DFT results

Within DFT-HSE06, In₃VO₇ (space group R3m, #160) is found to have an a of 8.666 Å, a unit cell dimension c of 7.524 Å, a mass per unit volume of 5.165 g/cm^3, an average nearest-neighbor distance of 1.888 Å, a minimum distance from In to its nearest neighbors of 2.048 Å and a maximum first-shell bond length around indium of 2.281 Å.
Within DFT-r2SCAN, Pd₅Ag₄ (space group I4/m, #87) is found to have an a of 10.01 Å, a unit cell dimension c of 2.878 Å, a mass per unit volume of 11.10 g/cm^3 and an average nearest-neighbor distance of 2.749 Å.
Within DFT-r2SCAN, Ti₃Ga (space group I4/mmm, #139) is found to have an a of 3.899 Å, a unit cell dimension c of 8.548 Å, a mass per unit volume of 5.451 g/cm^3, an average nearest-neighbor distance of 2.757 Å, a minimum distance from Ti to its nearest neighbors of 2.757 Å and a maximum first-shell bond length around titanium of 2.893 Å.
Within r2SCAN+D3(BJ), WMoS₂Te₂ (space group R3m, #160) is found to have an a of 3.349 Å, a unit cell dimension c of 39.93 Å, a mass per unit volume of 7.697 g/cm^3 and an average nearest-neighbor distance of 2.520 Å.
Within r2SCAN+D3(BJ), Ti₂Ta₂Se₇Te (space group Pm, #6) (-2% biaxial strain parallel to (001)) is found to have an a of 6.005 Å, a b-axis lattice constant of 3.457 Å, a unit cell dimension c of 12.72 Å, a mass per unit volume of 7.159 g/cm^3, an average nearest-neighbor distance of 2.566 Å and a minimum distance from Ta to its nearest neighbors of 2.579 Å.
TeBr (space group C2/m, #12) was studied in r2SCAN+D3(BJ), where its a equals 14.54 Å, its b-axis lattice constant equals 4.093 Å, its unit cell dimension c equals 11.37 Å, its mass per unit volume equals 5.190 g/cm^3, its average nearest-neighbor distance equals 2.745 Å and its conventional unit cell angle β equals 128.3 degrees.
Within DFT-r2SCAN, Si₂CGe (space group Cm, #8) (-1.5% biaxial strain parallel to (001)) is found to have an a of 12.77 Å, a b-axis lattice constant of 3.401 Å, a unit cell dimension c of 8.519 Å, a mass per unit volume of 3.946 g/cm^3, an average nearest-neighbor distance of 2.049 Å and a minimum distance from Si to its nearest neighbors of 1.873 Å.
Within DFT-r2SCAN, Zr₈MnNi (space group C2/m, #12) is found to have an a of 11.34 Å, a b-axis lattice constant of 3.267 Å, a unit cell dimension c of 11.03 Å, a mass per unit volume of 6.857 g/cm^3, an average nearest-neighbor distance of 2.758 Å and a conventional unit cell angle β of 92.16 degrees.